Crystal, Space group, Case, Method, Remark, Result
TaAgPtZn, "I-4m2, No. 119", -, HSE06, doubtful: it relaxed to a cell whose proportions differ from the given one's by over 8%, Debye temperature derived from elastic moduli 197.3 K
SnSi5, "I-4m2, No. 119", +1.2% [110] uniaxial strain, r2SCAN, -, strain energy 1.127 meV atom⁻¹; tension-positive uniaxial stress 1.366 GPa
Cs2GaScO4, "P2/m, No. 10", -, LDA, -, CBM effective mass 0.43 m_e
Ti3RuCd2, "P4/mmm, No. 123", -, r2SCAN+D3(BJ), -, ΔEf -0.3 eV atom⁻¹